Compound; Space group; System; Functional; Remark; Result
adsorbed SnCl4 on bare Mo(110); -; coverage 0.89 per nm², reacted: split into Sn (on Mo) and 4 × Cl (on Mo), 4 Sn-Cl bonds opened; r²SCAN+rVV10; this method missed its lab check; ΔE_ads, reactive, from the gas phase (exothermic < 0) -8.79 eV
a-Al2O3 with an areal fluorine density of 7.2×10¹⁴ cm⁻²; -; reaction Al* + 3 F* → Al vacancy + AlF3(g) at a top Al atom (originally bonded to 2 O and 2 F), periodic surface cell, 1.11 nm² in area; RPBE//r²SCAN+rVV10; "not checked against measurements; one patch of a glass that a learned potential made; the surface is metastable, as it has a lower form"; E_des of the etch product 1.75 eV
oxygen vacancy containing a single hydrogen atom, low-density amorphous InGaZnO4, 5.24 g/cc; -; site average; HISS + transition-state theory with r²SCAN prefactors; "a learned potential made the glass; not checked against measurements"; "order of magnitude (log10) of the per-second rate of the lowest-barrier H hop among the metals at 100 °C, charge state +1 -5.6; order of magnitude (log10) of the per-second rate of the lowest-barrier H hop among the metals at 250 °C, charge state +1 -0.2; order of magnitude (log10) of the per-second rate of the lowest-barrier H hop among the metals at 400 °C, charge state +1 2.8"
reaction 2 NH2* → NH3* + NH* on N-terminated ε-TaN(10-11); -; -; harmonic transition-state theory on r²SCAN+rVV10//rev-vdW-DF2; the same calculation in rev-vdW-DF2 missed its lab check on barriers; "base-10 logarithm of the per-site forward rate constant in s⁻¹ at 200 °C and unit coverages -0.5; base-10 logarithm of the per-site forward rate constant in s⁻¹ at 300 °C and unit coverages 1.9; base-10 logarithm of the per-site forward rate constant in s⁻¹ at 400 °C and unit coverages 3.5; log10 of the reverse rate constant in s⁻¹ at 300 °C, per site at unit coverages 6.3"
Cu(acac)2 adsorbed on Al-terminated θ-CuAl2(001) precovered with 21.9 Cu per nm²; -; 1.83 nm² cell, acac: acetylacetonate; rev-vdW-DF2; "this method missed its lab check on clean surfaces; the surface itself rearranges; the layer rearranges into a lower form than its reference; an adsorbed state may be short-lived; it may split as it lands; the layer is metastable"; ΔE_ads (negative for stable adsorption) -3.46 eV
surface decomposition of CHC* to C2* + H* on the Si termination of Mo5Si3(110); -; -; rev-vdW-DF2; not checked against measurements; ΔEr (each adsorbed species calculated separately) 0.90 eV
H-terminated Si0.5Ge0.5(100)-(2×1) (one H per dimer atom); -; band of the symmetric C-H stretch of CH3 bonded to Si (3 modes per cell) at the reacting site after the step Si-H* + SiMe3(NMe2) → Si-SiMe3* + HNMe2, computational cell 1.2 nm² in area; r²SCAN+rVV10; "one random arrangement of the alloy; the product may have lower forms"; "d_avg of the bonds involved in the stretching mode 1.095 Å; longitudinal interatomic force constant (Cartesian IFC) of the bond 29.9 eV/Å²"
O-terminated TiN(111) with 1 ML O on the sites of the next N layer and H on 1/3 of the O atoms; -; reaction OH* + BuSH → SBu* + H2O (BuSH = butanethiol), 0.93 nm² of surface per supercell; r²SCAN+rVV10; -; length of the new Ti-S bond in the product 2.43 Å
Sb_3 on the (101) face of α-cristobalite SiO2, single silanol number 4.9 OH/nm²; -; adsorbed without reacting with the surface; rev-vdW-DF2; "the same calculation in r2SCAN+rVV10 missed its lab check; the flat form isn't level"; energy of the heaped or upright form less the flat-lying form 0.08 eV
a-InGaO (In:Ga = 1:1); -; "Ga atom (bonded to 6 O; 3.69 Å from the defect) at interstitial H (charge -1; as a hydroxyl; nearest metals Ga at 2.4 Å, Ga at 2.5 Å, Ga at 2.5 Å, Ga at 2.8 Å and In at 2.9 Å)"; LAK on r²SCAN geometries; "such values missed their lab check; a learned potential made the glass; it may ionize in a larger cell; metals trap two of the electrons, and in HSE06 such forms are almost never as stable as charge +1; includes a lasting rearrangement of the glass"; ⁷¹Ga quadrupolar coupling constant C_Q -10.2 MHz
reaction of Al(C2H5)3 with HI to form Al(C2H5)2I and C2H6 in the gas phase; -; -; transition-state theory with Eckart tunneling on PW6B95-D3(BJ)//ωB97X-D3(BJ); "the same calculation in ωB97M-V missed its lab check on rates; overstated, as the saddle lies below the reactants"; "base-10 logarithm of the limiting high-pressure rate constant k∞ in cm³ molecule⁻¹ s⁻¹ at 100 °C -12.5; base-10 logarithm of the limiting high-pressure rate constant k∞ in cm³ molecule⁻¹ s⁻¹ at 200 °C -12.7; base-10 logarithm of the limiting high-pressure rate constant k∞ in cm³ molecule⁻¹ s⁻¹ at 300 °C -12.8; base-10 logarithm of the limiting high-pressure rate constant k∞ in cm³ molecule⁻¹ s⁻¹ at 400 °C -12.8"
CuI surface with (110) orientation; -; reaction Cu* + I* + HNMe2(g) → Cu(NMe2)* + HI(g) at a top Cu atom (originally bonded to 3 I), periodic surface cell, 1.52 nm² in area; ωB97M-V//r²SCAN+rVV10; "not checked against measurements; includes a rearrangement of the surface"; reaction energy of ligand uptake 1.99 eV
B adsorbed on free-standing single-layer 2H-WS2; -; -; r²SCAN+rVV10; "the same atoms are lower as another defect; not checked against measurements"; formation energy of the neutral defect relative to α-B 4.22 eV
gadolinium-doped zinc blende GaN, 50 at.% on the cation sublattice; -; zero stress, one Ga24Gd24N48 special quasirandom structure (SQS); r²SCAN+rVV10; -; "mean qB(Ga) 1.57 e; mean qB(Gd) 1.85 e; mean qB(N) -1.71 e"
CH4 on the Al-precovered (12.8 atoms nm⁻²), Al/Ni-terminated NiAl(110) surface; -; slab area 0.94 × 10⁻¹⁴ cm² per cell; rev-vdW-DF2; -; C–H bond distance in the adsorbate 1.10 Å
AlN(0001) with 3/4 ML NH2 and 1/4 ML NH3 on the top-layer Al atoms; -; acetylacetone (enol) adsorbed, 1.00 nm² of surface per supercell; transition-state theory on ωB97M-V//r²SCAN+rVV10; "not checked against measurements; the polar slab has an unscreened field"; "Ea(molecular desorption, 250 °C) in the Arrhenius rate law 0.58 eV; lg(k_des/s⁻¹), molecular desorption, T = 150 °C 9.9; lg(k_des/s⁻¹), molecular desorption, T = 250 °C 11.3; lg(k_des/s⁻¹), molecular desorption, T = 350 °C 12.1; lg(k_des/s⁻¹), molecular desorption, T = 450 °C 12.8"
amorphous In-Ga-Zn-O (In:Ga:Zn = 1:1:2); -; "O atom (neighbours Ga at 1.82 Å (which has 4 O), In at 2.09 Å (5 O), In at 2.13 Å (5 O); 2.74 Å from the defect) at an O vacancy (charge +2; the missing O was bonded to 1 In and 2 Ga; nearest metals In at 2.2 Å, Ga at 3.0 Å, Ga at 3.0 Å, Zn at 3.1 Å and Ga at 3.4 Å), broadening = 1 eV, energy calibrated to expt. ZnO peak"; LAK with a full core hole on r²SCAN geometries; "such values missed their lab check; a learned potential made the glass"; "rising-edge energy at 0.25 Mb in the O K-edge absorption spectrum 531.29 eV; O K-edge XAS centroid (528–548 eV) 538.32 eV; E_peak (O K-edge XAS, peak 1 of 3) 533.0 eV; position of the 2nd of 3 oxygen K-edge absorption peaks 538.3 eV; oxygen K-edge NEXAFS peak position (3rd peak out of 3) 540.4 eV"
Langmuir–Hinshelwood step F* + Si3H8* → SiH3SiH2SiH2* + HF* over silicon-terminated C49-TiSi2(021) (a < c < b cell); -; -; r²SCAN+rVV10//rev-vdW-DF2; "not checked against measurements; an adsorbate has partly split"; ΔEr (each adsorbed species calculated separately) 0.89 eV
a free-standing (100) film of 6 cation layers cut from non-polar orthorhombic (Pbcn) HfO2; -; indexed on a 4.9 × 5.7 × 5.2 Å cell, at -3% biaxial strain, bare; HSE06 on r²SCAN+rVV10 geometries; "not checked against measurements; the film left that phase as it relaxed, and what it became depends on the search"; "slab excess energy over the equally strained bulk, divided by the combined area of both faces 1.603 J m-2; relative energy (unstrained monoclinic P21/c bulk taken as zero) 580.6 meV per cation; magnitude of the vacuum-level step across the film 0.00 eV"
adjacent Se vacancies in the same plane of free-standing monolayer 1T-HfSe2; -; -; r²SCAN+rVV10+SOC; "a shallow level, mostly set by the cell's size; depends on the cell's size; an unsure charge correction; such values missed their lab check"; "ε(+/2+) − Ev 0.31 eV; Ec − ε(+/2+) 0.47 eV; Fermi-level position of the +2/+1 charge-state transition, with the vacuum level as zero -5.41 eV"
monoclinic Ga2O3; -; gallium-site magnesium (MgGa), energetically preferred configuration in each charge state; HSEsol; "the supercell may bias an open shell's anisotropy; not checked against measurements"; "lowest eigenvalue of the elastic dipole tensor in charge state 0 (positive for lattice expansion) 2.8 eV; middle principal value of the elastic dipole tensor Pij at q = 0 (positive = expands the crystal) 5.0 eV; largest principal value of the elastic dipole tensor in charge state 0 (positive for lattice expansion) 5.9 eV"
RuAl; Pm-3m; glide on (110) with slip vector 1/2[1-11], 3% out-of-plane tensile strain, with work against the resulting constant stress counted in the energy; PBEsol on r²SCAN geometries; not checked against measurements; "unstable SFE with out-of-plane relaxation only 904 mJ/m²; γ-surface energy at the full slip vector, atoms relaxed only perpendicular to the slip plane 457 mJ/m²"
amorphous In-Ga-Zn oxide (In:Ga:Zn = 5:1:6); -; "Zn atom (bonded to 3 O and 1 H; to 4 O without the defect; 1.72 Å from the defect) at interstitial H (charge -1; as H on metal; nearest metals Zn at 1.7 Å, Zn at 1.7 Å, Ga at 2.8 Å, Zn at 3.0 Å and In at 3.1 Å)"; r²SCAN; "not checked against measurements; a learned potential made the glass; usually not the lowest form at this charge; without the cell's charged background, about 0.2 eV higher per unit of positive charge; with the core hole its sign may differ"; "initial-state Zn 1s core-level binding energy shift relative to the Zn average in the defect-free film 0.32 eV; initial-state chemical shift of the Zn 1s XPS binding energy from the same atom's defect-free value 0.34 eV"
HfSiO4 in non-crystalline form; -; reaction Hf-O + H2 → Hf-H + H-O of one molecule with one Hf-O bond, one typical site: 2.07 Å bond, attacked Hf with 6 O neighbors, leaving O with 1 Si and 2 Hf neighbors, angles to the bond 100° and 141°; r²SCAN+rVV10; a learned potential made the glass; "theoretical HOMO–LUMO gap at Γ of the initial molecule-free cell 4.64 eV; theoretical band gap Eg of the simulation cell (Γ point, pre-reactive complex) 4.66 eV"
Cu; Fm-3m; Ag on Cu's site; r²SCAN; the same calculation in PBEsol missed its lab check; "Ω_rel 6.3 Å³; biaxial strain coefficient of the formation energy, (111) plane, tensile strain positive -82 meV/%; dE_f/dε (uniaxial stress ∥ [100], tensile ε > 0) -11 meV/%"
Ni_Co in CoAl(110) (Al/Co-terminated, site depth 2.1 Å); -; -; rev-vdW-DF2; -; "height of Ni relative to the top atomic plane of the clean surface -2.13 Å; distance of Ni from the ideal lattice position 0.01 Å; closest nickel–aluminum contact distance 2.46 Å; closest nickel–cobalt contact distance 2.77 Å; AIM atomic charge q_Ni -1.38 e; largest host-lattice atomic displacement u_max 0.06 Å"
MoSi2; I4/mmm; free-standing 1.13 nm thick (110) film, 5 atomic layers, with 5.6 H atoms/nm² adsorbed in an ordered layer on the top face, 300 K, current along [1-1-1]; PBEsol on rescaled r²SCAN geometries; not checked against measurements; "ballistic-limit G/W (chemical potential shift Δμ = -0.2 eV) 6.99 G₀/nm; ballistic-limit G/W (chemical potential shift Δμ = -0.1 eV) 5.43 G₀/nm; ballistic-limit G/W (chemical potential shift Δμ = +0.1 eV) 5.27 G₀/nm; ballistic-limit G/W (chemical potential shift Δμ = +0.2 eV) 5.48 G₀/nm"
gaseous InF2Cl⁻; -; doublet, anion of: chlorodifluoroindium; ωB97X-D3(BJ); -; "stockholder (Hirshfeld) charge on In 0.32 e; Hirshfeld atomic charge of each F -0.45 e; stockholder (Hirshfeld) charge on Cl -0.43 e; Hirshfeld spin on In 0.74; Hirshfeld spin population ρ_spin of each F 0.07; Hirshfeld spin on Cl 0.11"
gas-phase reaction W(C6H6)2 → W(C6H6) + C6H6; -; -; a collision-limit estimate on r²SCAN-D4//PBE0-D3(BJ); "not checked against measurements; a ground state's spin is unsure"; "upper-limit estimate of log10(k∞ / s⁻¹) at T = 200 °C -22.5; upper-limit estimate of log10(k∞ / s⁻¹) at T = 300 °C -15.1; upper-limit estimate of log10(k∞ / s⁻¹) at T = 400 °C -10.0"
N3≡Si• dangling bond near the Si3N4/Al0.25Ga0.75N polar-face interfaces; -; 5.1 Å into the amorphous Si3N4 from interface 2, the N face, (000-1), of Al0.25Ga0.75N against Si3N4, total charge 0, reaction: Si-H + H′2 → Si-H′ + HH′; RPBE + transition-state theory with a kT/h prefactor; "one path at one site in one model; not checked against measurements"; "order of magnitude, log10(k/s⁻¹), of the forward rate with zero-point vibrational energy correction at 125 °C -14.0; order of magnitude, log10(k/s⁻¹), of the forward rate with zero-point vibrational energy correction at 400 °C -2.8"
the reaction IrF* → Ir* + F* on Ir(211) precovered with 5.5 H per nm²; -; 1.09 nm² cell; harmonic transition-state theory on rev-vdW-DF2; this method missed its lab check on clean surfaces' barriers; "log10 of the rate constant of the forward reaction in s⁻¹ at 200 °C 1.2; log10 of the rate constant of the forward reaction in s⁻¹ at 300 °C 3.1; log10 of the rate constant of the forward reaction in s⁻¹ at 400 °C 4.4; log10 of the reverse rate constant in s⁻¹ at 300 °C, per site at unit coverages 11.7"
Pb atom dissolved interstitially in amorphous Al2O3; -; Fermi level in the centre of the gap; r²SCAN+rVV10 on r²SCAN geometries; "not checked against measurements; a learned potential made the glass"; most stable charge state 2 e